crystal	symmetry	case	method	remark	result
monoclinic HfO2	P21/c, #14	point defect Ti_i, total magnetization (μB): 0 for q = +4, 1 for q = +3	r2SCAN + one-dimensional multiphonon theory with HSE06 coupling	from an extrapolated curve; other routes probably dominate; such values missed their lab check badly, and real capture can be far faster	direct multiphonon capture cross-section at 300 K (electron capture at charge +4) 4e-21 cm²
wurtzite GaN	P63mc	Ru on Ga's site, net spin 0 μB at charge +1 and 1 μB at charge 0	HISS + one-dimensional multiphonon theory with HSE06 coupling	from an extrapolated curve; other routes probably dominate; such values missed their lab check badly, and real capture can be far faster	direct multiphonon capture cross-section at 300 K (electron capture at charge +1) 1.2e-17 cm²